Computed values

With DFT-PBE, we obtain for HfSi2O6 (C222) an average volume per atom of 17.2 Å³/atom.
Calculations on lead zirconium oxide (No. 99) ((001) plane strained biaxially by +1%) with DFT-PBEsol yield an electron effective mass m* of 0.33 mₑ.
Calculations on RuCo4Ni2 (Cm) with PET-OMat-S (machine-learned potential) yield a compression modulus of 177 GPa.
With DFT-PBEsol, we obtain for MoFeB2 (molybdenum iron boride) (No. 26) (lattice fixed to that of CrFeB2) an average distance from each atom to its closest neighbor of 1.917 Å and an average of the 7 shortest interatomic distances from the Mo site of 2.188 Å.